Simulation summary

## BeSiP$_2$ in Pna2$_1$
r2SCAN+rVV10 results
net magnetic moment: 0.00 μB/atom

## ZnPtIr$_2$Ti$_2$ in Cmmm
DFT-r2SCAN results
net magnetic moment: 0.00 μB/atom

## Cu$_2$Ca$_3$O$_4$Cl$_2$ in I4/mmm
r2SCAN+rVV10 results
net magnetic moment: 0.00 μB/atom

## HfSc$_7$Gd$_7$BaO$_{16}$ in Cm
DFT-r2SCAN results
remark: the magnetic order is undecided
net magnetic moment: 0.22 μB/atom